DFT-r2SCAN run on intermetallic LaCuGa₃ (I-4m2, no. 119) finished: real part of the dielectric function at 633 nm = 4.3, imaginary relative permittivity (2nk) at 633 nm = 22
DFT-r2SCAN run on intermetallic Mo₁₂NiAl₃ (Pmmm, no. 47) finished: real part of the dielectric function at 633 nm = 3.0, imaginary relative permittivity (2nk) at 633 nm = 34
r2SCAN+U run on copper chromium plutonium oxide (CuCr₂PuO₈) (Cmmm, no. 65) finished: real part of the dielectric function at 633 nm = 6.4, imaginary relative permittivity (2nk) at 633 nm = 4.3
DFT-r2SCAN run on palladium indium arsenide (Pd₃In₂As) (Cmcm, no. 63) finished: real part of the dielectric function at 633 nm = -7.3, imaginary relative permittivity (2nk) at 633 nm = 15